Calculated properties

According to LAK on r2SCAN geometries, an O atom (bonded to 1 In, 2 Ga and 1 Zn at 1.87 to 2.32 Å) in amorphous InGaZnO4 (cooled at 270 K/ps) (defect-free, quenched sample 6) (remark: such values missed their lab check; a learned potential made the glass) has a C_Q (e²qQ/h) of ¹⁷O of -3.37 MHz.